Relaxed structures from a DFT study of interstitial H near the interface of Al2SiO5 on GaN(0001)

They can include metastable forms and reference structures, such as a clean host or a free molecule. Learned potentials proposed many of the starting structures, and made any amorphous part.

A periodic cell (Al60Ga150H9N150O152Si30, net moment 1 μB), relaxed in HSE06:
551
Lattice="11.037 11.47 0 -11.92 11.47 0 0.5053 -0.5656 23.5528" pbc="T T T"
N -8.337 12.396 0.039
N 3.142 12.395 0.04
N 0.464 1.664 0.066
N 2.692 3.964 0.096
N -3.408 5.552 0.087
N -1.199 7.847 0.076
N -4.246 8.602 0.058
N 7.231 8.603 0.065
N -10.488 10.138 0.052
N 0.991 10.137 0.053
N -2.102 10.871 0.085
N 9.376 10.87 0.087
N 0.024 13.133 0.07
N 2.251 15.434 0.1
N -3.849 17.022 0.088
N -1.639 19.317 0.082
Ga 3.633 7.536 0.541
Ga -3.464 12.196 0.499
Ga 8.013 12.195 0.5
Ga -6.539 12.965 0.5
Ga 4.94 12.964 0.5
Ga 3.192 19.006 0.543
Ga -0.797 3.004 0.649
Ga 1.415 5.298 0.635
Ga -1.609 6.006 0.621
Ga -4.789 6.823 0.633
Ga -5.634 9.833 0.568
Ga 5.843 9.834 0.571
Ga -8.665 10.558 0.6
Ga 2.814 10.557 0.6
Ga -4.351 15.202 0.55
Ga 7.128 15.201 0.55
Ga -7.416 15.985 0.587
Ga 4.064 15.985 0.588
Ga 0.976 16.769 0.641
Ga -2.05 17.477 0.626
Ga -5.231 18.292 0.636
Ga 0.583 8.332 0.665
Ga -2.547 9.082 0.73
Ga -11.816 11.381 0.724
Ga -0.336 11.38 0.725
Ga -9.681 13.664 0.696
Ga 1.798 13.663 0.699
Ga -1.239 14.472 0.653
Ga 0.143 19.803 0.668
Ga -2.988 20.552 0.734
N -3.883 3.739 2.518
N -7.864 7.562 2.539
N 3.613 7.562 2.538
N -5.634 9.881 2.533
N 5.843 9.881 2.535
N -3.452 12.159 2.482
N 8.026 12.159 2.483
N -6.526 12.916 2.481
N 4.953 12.915 2.482
N -4.324 15.21 2.519
N -0.792 2.98 2.595
N 1.424 5.296 2.586
N -1.656 6.04 2.576
N -4.759 6.809 2.589
N 0.559 8.333 2.596
N -2.535 9.1 2.645
N -8.723 10.619 2.561
N 2.755 10.618 2.561
N -11.827 11.379 2.64
N -0.349 11.379 2.641
N -9.631 13.663 2.619
N 1.848 13.662 2.622
N -1.234 14.449 2.598
N -7.412 15.968 2.557
N 4.067 15.968 2.558
N 0.984 16.766 2.591
N -2.097 17.51 2.58
N -5.201 18.279 2.59
N 0.119 19.804 2.599
N -2.977 20.57 2.648
Ga -2.571 2.468 3.176
Ga 2.748 3.998 3.197
Ga -0.338 4.767 3.216
Ga -3.436 5.524 3.184
Ga -6.536 6.289 3.175
Ga 4.941 6.288 3.175
Ga 1.882 7.062 3.236
Ga -1.207 7.817 3.235
Ga -4.326 8.593 3.208
Ga 7.152 8.593 3.209
Ga -7.401 9.341 3.18
Ga 4.077 9.34 3.181
Ga -10.477 10.117 3.241
Ga 1.002 10.116 3.24
Ga -2.131 10.899 3.228
Ga 9.347 10.899 3.229
Ga -5.207 11.658 3.171
Ga 6.271 11.658 3.172
Ga -8.277 12.396 3.199
Ga 3.202 12.395 3.2
Ga -3.013 13.938 3.177
Ga -6.089 14.699 3.164
Ga 5.39 14.698 3.164
Ga 2.308 15.467 3.199
Ga -0.779 16.237 3.219
Ga -3.878 16.994 3.186
Ga 1.442 18.533 3.238
Ga -1.648 19.287 3.237
Ga 0.525 1.702 3.252
Ga 0.084 13.171 3.254
N -2.556 2.464 5.132
N -3.432 5.524 5.142
N -6.533 6.29 5.134
N 4.945 6.29 5.134
N -7.407 9.352 5.144
N 4.071 9.351 5.144
N -5.201 11.653 5.133
N 6.278 11.653 5.133
N -2.998 13.934 5.133
N -6.087 14.7 5.124
N 5.392 14.7 5.123
N -3.874 16.994 5.144
N 0.537 1.696 5.197
N 2.742 3.989 5.155
N -0.336 4.759 5.161
N 1.868 7.063 5.181
N -1.211 7.829 5.181
N -4.323 8.594 5.16
N 7.155 8.594 5.161
N -10.491 10.123 5.187
N 0.988 10.122 5.187
N -2.116 10.892 5.173
N 9.363 10.892 5.173
N -8.289 12.402 5.157
N 3.19 12.401 5.158
N 0.096 13.165 5.198
N 2.302 15.459 5.156
N -0.777 16.229 5.163
N 1.427 18.533 5.182
N -1.653 19.3 5.182
Ga 0.094 -0.089 5.83
Ga 2.311 2.21 5.81
Ga -0.793 2.978 5.787
Ga -3.882 3.737 5.765
Ga 4.509 4.51 5.771
Ga 1.431 5.271 5.794
Ga -1.662 6.037 5.776
Ga -4.771 6.8 5.766
Ga 6.707 6.8 5.767
Ga -7.835 7.569 5.795
Ga 3.643 7.568 5.796
Ga 0.555 8.342 5.826
Ga -2.555 9.1 5.794
Ga 8.923 9.1 5.795
Ga -5.65 9.868 5.788
Ga 5.828 9.868 5.788
Ga -8.723 10.62 5.819
Ga 2.755 10.619 5.819
Ga -0.348 11.38 5.829
Ga -3.439 12.161 5.794
Ga 8.04 12.161 5.794
Ga -6.528 12.926 5.778
Ga 4.95 12.926 5.778
Ga 1.869 13.679 5.81
Ga -1.234 14.447 5.787
Ga -4.324 15.207 5.766
Ga 4.069 15.98 5.77
Ga 0.99 16.741 5.794
Ga -2.104 17.507 5.776
Ga 0.114 19.813 5.826
N -0.784 2.978 7.736
N -3.879 3.733 7.718
N 4.502 4.512 7.724
N 1.434 5.275 7.741
N -1.649 6.039 7.718
N -4.775 6.798 7.717
N 6.702 6.798 7.718
N -7.834 7.565 7.74
N 3.643 7.564 7.742
N -2.55 9.096 7.747
N 8.927 9.096 7.748
N -5.655 9.871 7.742
N 5.823 9.871 7.742
N -3.426 12.159 7.743
N 8.053 12.159 7.743
N -6.539 12.933 7.726
N 4.939 12.933 7.726
N -1.226 14.447 7.737
N -4.321 15.203 7.719
N 4.061 15.982 7.723
N 0.993 16.745 7.74
N -2.091 17.509 7.718
N 0.086 -0.094 7.794
N 2.304 2.205 7.779
N 0.566 8.359 7.779
N -8.731 10.617 7.783
N 2.746 10.616 7.784
N -0.355 11.375 7.794
N 1.863 13.674 7.779
N 0.125 19.83 7.778
Ga -3.429 5.534 8.304
Ga -5.206 11.667 8.343
Ga 6.273 11.667 8.343
Ga -3.871 17.004 8.304
Ga 0.522 1.699 8.39
Ga -2.544 2.476 8.371
Ga 2.751 4.006 8.389
Ga -0.328 4.761 8.353
Ga -6.535 6.281 8.395
Ga 4.943 6.281 8.397
Ga 1.887 7.058 8.385
Ga -1.206 7.825 8.358
Ga -4.326 8.581 8.357
Ga 7.151 8.581 8.357
Ga -7.41 9.329 8.424
Ga 4.068 9.328 8.425
Ga -2.131 10.869 8.421
Ga 9.347 10.869 8.422
Ga -8.28 12.394 8.407
Ga 3.198 12.393 8.407
Ga 0.081 13.168 8.389
Ga -2.986 13.945 8.372
Ga -6.099 14.719 8.36
Ga 5.379 14.719 8.36
Ga 2.311 15.475 8.387
Ga -0.769 16.23 8.352
Ga 1.447 18.528 8.382
Ga -1.648 19.295 8.358
Ga -10.489 10.14 8.467
Ga 0.989 10.139 8.468
N -3.405 5.546 10.229
N -3.847 17.017 10.23
N -2.529 2.493 10.332
N -0.312 4.755 10.303
N 1.893 7.054 10.318
N -1.172 7.812 10.294
N -4.338 8.569 10.296
N 7.138 8.569 10.296
N -5.21 11.698 10.267
N 6.268 11.698 10.266
N -2.971 13.962 10.332
N -6.106 14.737 10.308
N 5.373 14.736 10.307
N -0.754 16.225 10.302
N 1.454 18.524 10.312
N -1.614 19.283 10.294
N 0.503 1.695 10.354
N 2.739 4.006 10.358
N -6.539 6.257 10.354
N 4.938 6.258 10.356
N -7.41 9.3 10.378
N 4.068 9.298 10.378
N -2.17 10.86 10.4
N 9.308 10.86 10.402
N -8.28 12.388 10.376
N 3.198 12.387 10.377
N 0.062 13.164 10.354
N 2.298 15.475 10.356
N -10.501 10.175 10.479
N 0.977 10.172 10.481
Ga -1.649 6.04 10.846
Ga -2.09 17.51 10.844
Ga 2.288 2.205 10.882
Ga -3.881 3.794 10.851
Ga -4.76 6.777 10.882
Ga 6.718 6.778 10.883
Ga 0.579 8.324 10.938
Ga -5.635 9.884 10.894
Ga 5.842 9.885 10.895
Ga -6.516 12.939 10.936
Ga 4.962 12.939 10.935
Ga 1.846 13.675 10.882
Ga -4.322 15.265 10.851
Ga 0.989 16.771 10.949
Ga 0.14 19.795 10.931
Ga -0.778 3.008 10.973
Ga 4.497 4.507 11.04
Ga 1.429 5.302 10.955
Ga -2.57 9.019 10.993
Ga 8.906 9.018 10.993
Ga -0.435 11.409 11.041
Ga 11.043 11.41 11.041
Ga -3.482 12.187 10.957
Ga 7.996 12.188 10.957
Ga -1.219 14.477 10.972
Ga 4.056 15.977 11.039
Ga -7.842 7.521 11.1
Ga 3.635 7.521 11.105
Ga -8.665 10.595 11.108
Ga 2.813 10.593 11.108
H -2.453 8.656 12.478
H -2.913 20.113 12.475
O -5.47 10.339 12.606
O 6.003 10.348 12.606
O 2.236 2.091 12.744
O -3.906 3.832 12.699
O -1.686 5.673 12.69
O -4.628 6.408 12.668
O 0.955 8.19 12.746
O 1.792 13.562 12.743
O -4.345 15.3 12.7
O -2.125 17.141 12.689
O -5.07 17.877 12.669
O 0.529 19.664 12.734
O -3.574 12.557 12.826
O 7.902 12.563 12.825
O -6.462 13.295 12.797
O 5.014 13.295 12.796
O 0.741 16.926 12.849
O -0.392 0.386 12.894
O -0.371 3.164 12.878
O 4.158 4.163 12.913
O 1.178 5.457 12.857
O 3.558 7.07 12.882
O -8.185 10.473 12.879
O 3.29 10.455 12.878
O -0.834 11.852 12.895
O -0.812 14.631 12.877
O 3.716 15.632 12.912
O 3.125 18.541 12.877
Al -4.805 13.735 13.413
Al 6.669 13.737 13.414
Al 0.616 1.784 13.511
Al -0.345 4.836 13.487
Al -3.282 5.431 13.498
Al 0.175 13.251 13.511
Al -0.781 16.306 13.479
Al -3.722 16.903 13.497
Al -8.054 13.713 13.598
Al 3.423 13.712 13.598
Al 2.154 6.646 13.787
Al 1.718 18.117 13.776
Al -2.415 11.658 13.876
Al 9.063 11.667 13.875
O -3.331 10.094 13.997
O 8.146 10.103 13.99
Si -5.016 10.075 14.088
Si 6.461 10.082 14.087
Si 0.556 8.817 14.178
Si 0.118 20.287 14.165
Al -5.117 7.042 14.27
Al 6.366 7.047 14.271
Si 4.284 4.768 14.442
O 1.34 10.196 14.45
Si -8.607 10.807 14.379
Si 2.869 10.802 14.376
Si 3.84 16.234 14.441
O -1.421 20.358 14.439
O -0.979 8.879 14.474
O -10.131 10.191 14.452
O -3.345 7.036 14.606
O -5.523 8.647 14.615
O 5.957 8.652 14.61
O 3.013 12.371 14.645
O -3.782 18.513 14.603
O -8.464 12.377 14.654
O 5.562 5.609 14.83
Al -2.639 8.634 14.838
Al 8.844 8.643 14.828
O 5.121 17.072 14.829
O -2.706 4.486 14.869
O -3.157 15.962 14.874
O 0.719 18.999 15.048
O 2.953 5.503 15.098
O 1.162 7.535 15.068
O -4.783 13.869 15.086
O 6.675 13.879 15.086
O -7.809 14.723 15.129
O 3.656 14.722 15.13
O 2.515 16.98 15.095
O 0.788 1.729 15.182
O -5.426 11.179 15.16
O 6.048 11.184 15.16
O 0.344 13.194 15.184
O -0.284 5.26 15.263
O -0.724 16.725 15.254
O -2.194 12.224 15.455
O 9.275 12.245 15.45
O -7.911 10.294 15.835
O 3.563 10.29 15.833
Si -1.708 4.768 16.029
Si -2.148 16.235 16.025
Al 0.11 6.765 16.427
O -2.864 9.236 16.406
O 8.614 9.254 16.392
Al -0.33 18.235 16.406
Al 1.109 0.889 16.589
Al -6.288 11.086 16.645
Al 5.183 11.095 16.643
Al 0.648 12.318 16.575
Si -5.215 13.907 16.582
Si 6.247 13.911 16.583
Al -8.224 13.862 16.732
Al 3.218 13.872 16.739
O -6.575 12.981 16.837
O 4.884 12.989 16.838
O -1.811 14.849 16.849
O -1.376 3.388 16.865
O -10.671 10.639 16.887
O 0.791 10.602 16.886
O 1.742 3.528 16.98
Al 2.769 5.034 16.964
O -1.779 6.121 16.958
Al -2.413 12.818 17.005
Al 9.058 12.823 17.007
O 1.32 14.997 16.966
Al 2.335 16.518 16.963
O -2.211 17.588 16.955
O -5.313 15.354 17.229
O 6.163 15.357 17.234
O -9.187 12.483 17.312
O 2.271 12.466 17.302
O -0.747 19.687 17.28
O 1.471 6.194 17.416
O -0.302 8.171 17.379
Al 2.671 10.647 17.383
Al -8.805 10.658 17.384
O 1.025 17.673 17.409
O -4.117 13.088 17.541
O 7.349 13.088 17.539
Al 0.217 3.265 17.719
O 4.01 3.879 17.735
O 3.898 6.606 17.7
Al -0.212 14.723 17.694
O 3.566 15.356 17.741
O 3.451 18.078 17.699
O -4.768 6.774 17.752
O 6.718 6.771 17.756
Si -3.322 9.699 17.825
Si 8.157 9.703 17.815
O -4.933 10.134 17.767
O 6.545 10.134 17.765
O -0.167 1.406 17.883
O -0.609 12.866 17.874
Si -0.033 20.919 17.931
Si 0.412 9.435 17.965
Al -3.045 6.734 18.228
O -9.449 9.06 18.172
O 2.04 9.059 18.185
O -7.251 10.802 18.206
O 4.226 10.803 18.204
O -2.536 11.184 18.223
O 8.94 11.192 18.217
Al -3.477 18.199 18.23
Si -6.16 6.892 18.533
Si 5.323 6.891 18.532
Al 2.423 7.327 18.45
Al 1.977 18.802 18.45
Al -6.362 15.548 18.598
Al 5.112 15.548 18.602
O -3.021 8.443 18.809
O 8.467 8.445 18.795
O -0.168 4.111 19.183
Al -6.029 10.054 19.217
Al 5.45 10.054 19.213
O -0.217 10.203 19.202
Al -1.159 11.622 19.25
Al 10.32 11.619 19.244
O -0.605 15.571 19.155
O -0.673 21.659 19.18
O -2.648 5.317 19.279
O -6.511 8.301 19.275
O 4.973 8.3 19.276
O -3.096 16.766 19.27
H -0.983 18.469 19.319
Al -4.379 13.2 19.402
Al 7.095 13.2 19.4
O -2.321 2.552 19.475
O -2.752 14.01 19.477
O 5.372 5.578 19.558
O -5.725 14.284 19.646
O 5.748 14.283 19.649
O 4.927 17.05 19.558
Si -1.722 4.097 19.677
Si -2.152 15.557 19.665
O -4.817 11.547 19.98
O 6.665 11.546 19.978
O 2.069 6.961 20.053
O 1.63 18.428 20.053
O -0.793 0.901 20.896
O -1.23 12.371 20.902
O -6.131 10.017 21.078
O 5.349 10.018 21.076
O 1.415 2.569 21.323
O -1.359 3.822 21.304
O 2.319 4.727 21.321
O -2.089 7.302 21.319
O -10.188 11.094 21.311
O 1.301 11.097 21.319
O 0.975 14.039 21.33
O -1.784 15.291 21.294
O 1.881 16.195 21.326
O -2.538 18.757 21.341
O -5.133 7.49 21.36
O 6.345 7.489 21.363
O -8.561 9.04 21.378
O 2.922 9.039 21.378
O -3.448 9.838 21.355
O 8.031 9.834 21.356
O 7.215 13.449 21.352
O -4.26 13.452 21.352
O -7.315 14.093 21.423
O 4.163 14.086 21.427
Al -2.046 2.145 21.531
Al -5.824 5.872 21.52
Al 5.656 5.871 21.519
O 0.297 6.035 21.489
Si 2.404 6.357 21.502
O 4.042 6.679 21.513
Al -6.879 8.435 21.543
Al 4.603 8.435 21.542
O 0.229 8.651 21.469
Si -4.727 10.791 21.484
Si 6.753 10.789 21.483
Al -2.483 13.617 21.531
Si -5.684 14.406 21.521
Si 5.792 14.404 21.522
O -5.234 15.949 21.51
O 6.24 15.948 21.509
O -0.128 17.505 21.512
Si 1.96 17.826 21.507
O 3.598 18.15 21.516
O -0.22 20.122 21.475
Al 0.46 4.235 21.586
Al 0.025 15.701 21.604
Al -3.555 8.126 21.714
Al 7.92 8.124 21.725
Al 0.826 0.992 21.764
Al 3.046 3.209 21.805
Si -9.966 9.592 21.832
Si 1.517 9.592 21.832
Al 0.388 12.461 21.768
Al 2.607 14.677 21.809
Si -0.605 7.319 21.875
Si -1.047 18.787 21.881
H -2.941 5 22.621
H -1.591 10.225 22.622
H 9.886 10.223 22.623
H -7.883 11.833 22.573
H 3.594 11.832 22.575
H -3.382 16.473 22.623
N -4.745 11.126 23.255
N 6.733 11.125 23.255
N -2.015 1.931 23.43
N 2.311 6.524 23.379
N -2.455 13.403 23.43
N -5.609 14.16 23.424
N 5.87 14.16 23.426
N 1.872 17.994 23.385
N 0.209 4.172 23.525
N -6.009 5.716 23.541
N 5.469 5.715 23.541
N -6.853 8.741 23.505
N 4.626 8.741 23.505
N -0.231 15.641 23.534
